DFT results

| Formula | Symmetry | System | Functional | Remark | Result |
|---|---|---|---|---|---|
| bare (110) face of tungsten | - | reaction Hf(NO3)4 → HfN4O12* (with its ring open) at a full inhibitor layer of acetic acid (bound by AcOH → C2H3O2* + ½ H2; 7.4 per nm²), 1.48 nm² supercell, gas pressure 10 Pa | transition-state theory on r2SCAN+rVV10 | not checked against measurements; a higher saddle may lie on the way; an unconfirmed saddle; its electronic state is in doubt; other bonds change too; the inhibitors move aside, over an unknown barrier; with estimated vibrations | log10 of the reverse rate constant in s⁻¹ (250 °C) -3.6; log10 of the reaction probability per collision (250 °C) 0.0 |
| bare (0001) face of ruthenium | - | RuO4 adsorbed on a full inhibitor layer of iodoethane (bound by EtI → C2H4* + I* + ½ H2; 2.5 per nm²), less one molecule per cell,, 1.57 nm² supercell, gas pressure 10 Pa | transition-state theory on rev-vdW-DF2//r2SCAN+rVV10 | not checked against measurements; with estimated vibrations | log10 of the equilibrium fractional coverage by the intact molecule, ignoring reactions (250 °C) 0.0 |
| C dangling bond (backed by three Si, a C adatom over a second-layer C) with added H near the interface of SiO2 on the polar faces of 4H-SiC | - | 0.4 Å into the a-SiO2 from interface 1, (0001) Si face of 4H-SiC in contact with SiO2 | r²SCAN | one site in one model; a lower structure may be missing; the same calculation in HSE06 missed its lab check | passivation reaction energy (negative if exothermic) exchanging atoms with H2 molecules (Fermi level at mid-gap of 4H-SiC) -1.54 eV |
| reaction of the F⁻ anion with the silicon nitride model compound Si(NH2)F2-N(SiH3)2 to break the Si–N bond under aqueous conditions | - | 3 additional explicit H₂O, etchant at 1 mol L⁻¹, alternative pathway (associative) rather than the lowest found | ωB97M-V/SMD//B3LYP-D4 | this method missed its lab check; ωB97M-V's Si-N barriers are far below those from measured etch rates | Gibbs energy barrier at 25 °C (largest rise from the reactants or any minimum reached first) 71.6 kJ/mol |
| heavily molybdenum-doped ZnO (P63mc, 6.25% of the zinc replaced, 2.6×10²¹ dopant atoms/cm³) | - | periodically doped with neutral impurities, r2SCAN cell parameters from before doping, excluding SOC | LAK on r2SCAN geometries | the same calculation in HSE06 missed its lab check | optical effective mass along c (undoped host with as many electrons in rigid bands) 0.567 m_e; optical effective mass perpendicular to c (undoped host with as many electrons in rigid bands) 0.586 m_e |
| the reaction CHNH* → CNH* + H* on N/Ti-terminated TiN(100) | - | - | harmonic transition-state theory on RPBE//rev-vdW-DF2 | - | log10 of the forward rate constant in s⁻¹ (200 °C) -3.3; log10 of the forward rate constant in s⁻¹ (300 °C) -0.5; log10 of the forward rate constant in s⁻¹ (400 °C) 1.5; log10 of the backward rate constant in s⁻¹ (300 °C, per site at unit coverages) 10.3 |
| gaseous Si(O)H(OH)⁻ | - | doublet, anion of: hydrido(hydroxo)oxosilicon | ωB97X-D3(BJ) | - | shortest Si-O distance (center to ligand) 1.564 Å; longest Si-O distance (center to ligand) 1.713 Å; Si-H distance (center to ligand) 1.534 Å; smallest H-Si-O angle 101 degrees; largest H-Si-O angle 117 degrees; O-Si-O angle 114 degrees |
| O-site N dopant in amorphous InGaZnO (In/Ga/Zn = 1/3/2) | - | on a threefold O site with Ga neighbors at 1.85, 1.87 and 1.89 Å in the pristine host, Fermi energy at the conduction band edge, with respect to ½N2 and ½O2 | HSE | a learned potential made the glass; not checked against measurements, and a related check on crystals missed; one site in one model | formation energy (charge +1) 5.81 eV; formation energy (charge -1) 3.04 eV |
| N at the coincidence interface of Cu(111) with Ti-terminated TiN(111) | - | one solute atom per 0.66 nm², matched at 4:3 surface cells, rotated by 30°, TiN strained by -2.4% and -2.4% | r²SCAN | this method missed its lab check; an idealized interface, with no sites tried inside the TiN; the conductor would break within itself first | Rice-Wang change in the work of separation per solute atom (negative if embrittling) (solute on the Cu fracture surface) 2.45 eV; change in the work of separation per area (solute on the Cu fracture surface) 0.59 J/m² |
| Ti3SiC2 | P63/mmc | interstitial Co | r²SCAN | - | Bader charge of Co -1.01 e; magnetic moment of Co 0.85 μB; relaxation volume 8.2 Å³; shortest Co-Si distance 2.17 Å; shortest Co-Ti distance 2.46 Å |
| 4H-SiC | P63mc | interstitial C next to interstitial H, 4H polytype, charge 0, Cs symmetry, local vibrational mode: the 2nd highest of 7, a bend or wag of H across its bond to C | r²SCAN | - | harmonic wavenumber 1481 cm-1; harmonic wavenumber (¹³C in place of ¹²C at the defect's C) 1478 cm-1; harmonic wavenumber (¹³C in place of ¹²C at a C 1.40 Å from the defect's C) 1471 cm-1 |
| perovskite CaZrO3 | - | (111) film at 0% biaxial strain, space group P21/c | r2SCAN+rVV10 | not checked against measurements | strain energy relative to the stress-free cell 12.1 meV per formula unit; mean in-plane stress (positive if tensile) 1.6 GPa |
| a-HfO2 surface, F surface density 6.7 nm⁻² | - | reaction Hf* + 4 F* + 2 Al(CH3)3(g) → Hf vacancy + HfF2(CH3)2(g) + 2 AlF(CH3)2(g) at a top Hf atom (originally bonded to 5 F and 1 O), surface area of 1.19 nm² per cell | HSE06-D3(BJ)//r2SCAN+rVV10 | r2SCAN+rVV10 missed its lab check on which materials etch; one patch of a glass that a learned potential made; the surface is metastable, as it has a lower form | overall reaction energy per atom removed 4.35 eV |
| InClBr2⁺ → InClBr⁺ + Br (gas phase) | - | - | ωB97M-V//ωB97X-D3(BJ) | not checked against measurements | dissociation energy at 0 K 0.73 eV |
| gas-phase ion-pair formation e⁻ + IrMe(CO)4 → IrMe(CO)3⁻ + CO⁺ + e⁻ | - | - | r2SCAN-D4//ωB97X-D3(BJ) | not checked against measurements | thermochemical threshold energy at 0 K 13.50 eV |
| gas-phase dissociative ionization e⁻ + InMe2(nBu) → InMe(nBu)⁺ + CH3 + 2 e⁻ | - | - | PBE0-D3(BJ)//ωB97X-D3(BJ) | not checked against measurements | thermochemical threshold energy at 0 K 8.12 eV |
| Al3Sc | Pm-3m | one Ar atom captured by the Al monovacancy, Ar adjacent to 4 Sc and 8 Al | r²SCAN | - | vibrational energy ħω of Ar in the fixed host (lowest of three modes) 15 meV; vibrational energy ħω of Ar in the fixed host (middle of three modes) 15 meV; vibrational energy ħω of Ar in the fixed host (highest of three modes) 20 meV |
| SiMe2(NMe2)2 adsorbed on Co(0001), with a full layer of H in fcc hollows | - | coverage 1.19 per nm², intact | r2SCAN+rVV10 | not checked against measurements; at best metastable, as a reacted form is lower in r2SCAN+rVV10 | adsorption energy (negative if bound) -0.66 eV |
| gas-phase dissociation CF3CHFCHF2⁻ (much stretched) → CF3CHFCHF + F⁻ | - | parent molecule: 1,1,1,2,3,3-hexafluoropropane | ωB97M-V//ωB97X-D3(BJ) | not checked against measurements | dissociation energy at 0 K 1.71 eV |
| BuPO3H2 adsorbed on bare monoclinic WO3(001) | - | molecularly adsorbed at 0.92 per nm² | HSE06-D3//r2SCAN+rVV10 | not checked against measurements | adsorption energy (negative if bound) -2.37 eV |
| the reaction CH3CH(CH2)NCH* → CH3CH(CH)NCH* + H* on Al/Co-terminated CoAl(110) | - | - | harmonic transition-state theory on RPBE//rev-vdW-DF2 | - | log10 of the forward rate constant in s⁻¹ (200 °C) 6.9; log10 of the forward rate constant in s⁻¹ (300 °C) 8.0; log10 of the forward rate constant in s⁻¹ (400 °C) 8.8; log10 of the backward rate constant in s⁻¹ (300 °C, per site at unit coverages) 8.0 |
| thermal ALD of Ni2Si on Ni-terminated δ-Ni2Si(100) (axes b < a < c) from Ni(dmap)2, then SiHCl3, then H2 | - | doses: 10 Pa for 2 s then 100 Pa for 10 s then 100 Pa for 10 s, with 5 s purges, dmap: 1-dimethylamino-2-propoxide | a mean-field microkinetic model on r2SCAN+rVV10//rev-vdW-DF2 (worse than guessing on published processes) | this model missed its lab check; growth from the precursor alone may be false; the model has no sink for the precursor's carbon, so any that stays limits growth; some by-products' volatility is assumed; self-limited growth, off the film's composition | net Ni growth per cycle (300 °C) 5.9 atoms/nm²; net Si growth per cycle (300 °C) 5.3 atoms/nm² |
| second transition state in the aqueous oxidation of the Si-Si bond of SiH(GeH3)(SiH3)-SiH3 (a cluster model of SiGe) by HO2⁻ | - | 3 further explicit waters, etchant at 1 mol/L, multistep oxidation; at this point: Si-O forms, Si-Si breaks and O-O breaks | ωB97M-V/SMD//B3LYP-D4 | - | Si-Si Wiberg bond order (bond to the leaving group) 0.62; intrinsic atomic orbital charge on the central Si -0.04 e; intrinsic atomic orbital charge on the leaving Si 0.73 e; Si-O Wiberg bond order (forming bond) 0.13 |
| ferroelectric o-phase (Pca21) Hf0.5Zr0.5O2 (001) layer between two grounded Mo (110) contacts | - | 8 cation planes thick, ordered alloy, at -2% biaxial strain, bcc Mo strained to fit the film, abrupt single-domain model, polarization counted from cubic fluorite, at the interface that the polarization points away from | r2SCAN+rVV10 | not checked against measurements | areal density of contacts from the film's O to the electrode's Mo 19.7 per nm²; shortest length of contacts from the film's O to the electrode's Mo 2.05 Å; mean length of contacts from the film's O to the electrode's Mo 2.18 Å; areal density of contacts from the film's Hf to the electrode's Mo 13.1 per nm²; shortest length of contacts from the film's Hf to the electrode's Mo 2.85 Å; mean length of contacts from the film's Hf to the electrode's Mo 3.40 Å |
| cyclic CCH(O)CH2CH2CCHCH2CH adsorbed on the Rh(111) surface | - | - | rev-vdW-DF2 | - | shortest bond from adsorbate O to surface Rh 1.96 Å; shortest bond from adsorbate C to surface Rh 2.05 Å; O-C bond length within the adsorbate 1.41 Å; longest C-C bond length within the adsorbate 1.55 Å |
| Mo(CO)(NO) on the (110) surface of molybdenum | - | - | rev-vdW-DF2 | this method missed its lab check | formation energy (against Mo(s), CH4(g), H2O(g), NH3(g) and H2(g)) 1.64 eV |
| AsIn | P63mc | T2 (I3) stacking fault on (0001), image separation of 57 Å | TASK on r2SCAN geometries | not checked against measurements | theoretical band gap without the fault 0.740 eV |
| hexagonal NbSi2 | - | - | LAK | not checked against measurements | Fermi surface area summed over both spins 15.1 Å⁻²; mean Fermi velocity 5.07 ×10⁵ m/s; density of states at the Fermi level 0.321 states/(eV atom) |
| amorphous In-Ga-Zn-O (In:Ga:Zn = 1:3:6) | - | O atom (bonded to 1 Ga and 3 Zn; 3.35 Å from the defect) at an O vacancy (charge +2; the missing O was bonded to 1 Ga and 3 Zn; nearest metals Zn at 1.9 Å, Zn at 2.4 Å, Ga at 2.8 Å, Zn at 3.0 Å and Zn at 3.1 Å) | r²SCAN | not checked against measurements; a learned potential made the glass; without the cell's charged background, about 0.2 eV higher per unit of positive charge; with the core hole its sign may differ | initial-state O 1s binding-energy shift (relative to its element's mean in the defect-free film) 0.43 eV; initial-state O 1s binding-energy shift (relative to the same atom without the defect) -0.12 eV |
| Ir | Fm-3m | freestanding 0.77-nm-thick (100)-oriented thin film, 4 monolayers | r²SCAN | - | relaxed interlayer spacing (layers 1 and 2 from the top) 1.821 Å; relaxed interlayer spacing (layers 2 and 3 from the top) 1.972 Å; relaxed interlayer spacing (layers 3 and 4 from the top) 1.821 Å |
| low-density amorphous InGaZnO4 (4.75 g/cm³) | - | O atom (bonded to 2 In and 1 Ga; 3.14 Å from the defect) at interstitial H (charge -1; as a hydroxyl; nearest metals Zn at 2.5 Å, In at 2.9 Å, Ga at 3.3 Å, Ga at 3.4 Å and Zn at 3.6 Å) | LAK on r2SCAN geometries | such values missed their lab check; a learned potential made the glass; it may ionize in a larger cell; metals trap two of the electrons, and in HSE06 such forms are almost never as stable as charge +1 | quadrupole coupling C_Q of ¹⁷O 4.40 MHz |
| reaction Si2* → 2 Si* on Si-terminated CoSi2(111) | - | - | RPBE//rev-vdW-DF2 | not checked against measurements | reaction energy (each species adsorbed separately) -0.49 eV |